We ran r2SCAN+rVV10 on orthorhombic ordered CdSb₀.₅As₀.₅(001) (#29) and found that its surface formation energy is 0.61 J/m2.
When CaPbS2 (I41/amd) is calculated with r2SCAN, the average effective mass of the heavier carrier is 0.29 m_0.
We ran a learned potential, quasi-harmonic to first order, on a structure that the potential relaxed and DFT didn't on tetragonal Al11 Cu4 Mn13 Te32 (#81) and found that its orientationally averaged coefficient of linear thermal expansion α at 300 K from a machine-learned interatomic potential is 5.8 ppm/°C, its mean linear thermal expansion coefficient from 300 to 1000 K predicted by a machine-learning potential is 6.3 ppm/°C, its Grüneisen γ (300 K, ML potential) is 0.54, its thermal pressure coefficient αK_T at 300 K (MLIP) is 0.70 MPa/K, its MLIP-predicted coefficient of thermal expansion α_a at 300 K is 8.0 ppm/°C and its coefficient of thermal expansion in the b direction at 300 K calculated with a machine learning interatomic potential is 8.0 ppm/°C.
When monoclinic Ga26 N21 O3 (#6) (wavelength: 555, thickness: 200) is calculated with r2SCAN, the redness (a*) is -3, the CIELAB b* is -6, the metric chroma (C*) is 7, the α_sol (flat surface) is 77 %, the visible light transmittance of a film 200 nm thick is 20 % and the bandwidth of hyperbolic dispersion is 0.31 eV.
When tetragonal Be1 Cr1 O4 (#82) is calculated with r2SCAN+U (remark: without LO-TO splitting), the top zone-centre optical mode is 997 cm⁻¹.
When tetragonal ordered Mg₀.₂Hg₀.₈S (#119) is calculated with r2SCAN+rVV10, the bulk modulus B_0 is 62 GPa.
When hexagonal Be4 Se1 Zr3 (#187) (spin-orbit: if heavy) is calculated with r2SCAN, the r2SCAN resistivity of a square wire of width 8 nm at 300 K, including any spin-orbit correction is 44.4 μΩ cm.
When monoclinic As6 Ba3 Ge4 (#12) is calculated with r2SCANh, the magnetization M is 0.00 μB per atom.
When the (101) surface of SrPt2Ge2 (P21/c) is calculated with r2SCAN, the surface formation energy is 0.97 J/m2.
We ran r2SCAN on AlH3 (R-3c) and found that its ρ is 1.49 g cm⁻³ and its E_hull (compound itself excluded from the hull) is -65 meV atom⁻¹. In experiments on it, the density is 1.42 g/cm³.
We ran evGW0 from r2SCAN on ScAsSe2S (Pnma) and found that its evGW0 direct band gap is 2.33 eV.
We ran r2SCAN+rVV10 on monoclinic Co5 Ge5 Li3 Ta2 Ti3 (#5) and found that its magnetization M is 0.00 μB per atom.
We ran r2SCAN+U on rhombohedral Mg3 Ni1 O4 (#166) (temperature: 300) (remark: without scattering by spins) and found that its lattice thermal conductivity along the most conductive direction at 300 K (BTE, r2SCAN+U) is 27.46 W/m·K, its orientation-averaged κ_ph at 300 K with all elements monoisotopic (Boltzmann transport, r2SCAN with a Hubbard U correction) is 25.64 W/m·K, its κ_ph,a (300 K, r2SCAN+U BTE) is 27.46 W/m·K, its r2SCAN+U phonon thermal conductivity in the b direction at 300 K from the Boltzmann transport equation is 27.46 W/m·K and its c-axis lattice thermal conductivity at 300 K from the Boltzmann transport equation with r2SCAN+U is 16.72 W/m·K.
We ran HSE06 on SrCaTa3NbSi8O28 (P1) and found that its computed bandgap is 5.15 eV.
We ran r2SCAN+rVV10 on tetragonal Cu1 Ga1 Hg2 Te4 (#82) (temperature: 300) and found that its 4ph share of heat-carrying phonon scattering at T = 300 K in vdW-corrected r2SCAN is 27 % and its κ-weighted median phonon MFP (r2SCAN, BTE, 300 K) is 96.2 nm.
We ran HSE06 on trigonal O8 Sn1 Tc2 (#147) and found that its computed bandgap is 1.84 eV.